Calculated properties

Crystal & System & Theory & Remark & ΔE vs. wurtzite (B4) [meV per formula unit] \\
\hline
AlN, layered hexagonal, buckling suppressed by constraint, Sc dopant on 4.17% of cation sites & stress-free, one quasi-random Al46Sc2N48 cell & r²SCAN+rVV10 & not checked against measurements & 196.0 \\